Formula; Case; Theory; Remark; Result
OH-terminated m-HfO2(001) (7.6 bridging OH nm⁻²); "C atom (in C9H24HfN3; bonded to 3 H and N; one of 3 alike) of the adsorbed product of the step O-H* + Hf(NEtMe)4 → O-Hf(NEtMe)3* + HNEtMe, at a coverage of 0.95/nm²"; PBEsol ΔSCF on r2SCAN+rVV10 geometries; "not checked against measurements; the product may have lower forms"; core-level C 1s binding-energy shift relative to C bonded to 3 H and N in gaseous Hf(NEtMe)4, a mean over 4 such atoms -0.73 eV
α-cristobalite SiO2 (101) with silanol number αOH = 4.9 nm⁻² (single silanols); "C atom (bonded to 2 H, O and C; one of 3 alike) of intact adsorbed Al(OEt)3, at a coverage of 0.61/nm²"; r2SCAN ΔSCF on r2SCAN+rVV10 geometries; not checked against measurements; "core-level C 1s binding-energy shift (relative to C bonded to 2 H, O and C in gaseous Al(OEt)3) -0.33 eV; initial-state part of the C 1s shift (relative to C bonded to 2 H, O and C in gaseous Al(OEt)3) 0.19 eV; final-state (screening) part of the C 1s shift (relative to C bonded to 2 H, O and C in gaseous Al(OEt)3) -0.52 eV"